First-principles data

We ran DFT (PBEsol) on Zn2HfSiO6 (#14) (remark: doubtful) and found that its hole eff. mass (directional harmonic avg.) is 1.699 m_e.
When P2S5 (#43) is calculated with DFT-LDA (remark: doubtful), the hole eff. mass (directional harmonic avg.) is 1.309 m_e.